Computed values

crystal	symmetry	theory	result
InAl2P2Sb	Cm, monoclinic	DD-r2SCANH	computed band gap 1.9 eV
SrPdH6	R-3m, rhombohedral	MACE-MPA-0+D3(BJ) (machine-learned potential)	formation energy per atom -0.3 eV per atom